Computed values

With PBEsol, we obtain for Cr3Cu (space group Pm-3n) a V/N of 11 Å^3/atom.

With r²SCAN, we obtain for MgHfNbC (space group P2/c) (2 + 2 superlattice) a V/N of 17 Å^3/atom.

With PBEsol, we obtain for NbHfSi2C4 (space group Pm) (periodic 1/1 multilayer) a V/N of 12 Å^3/atom.

With PBEsol, we obtain for NbTaSc2N4 (space group R3m) (periodic 1/1 multilayer) a V/N of 11 Å^3/atom.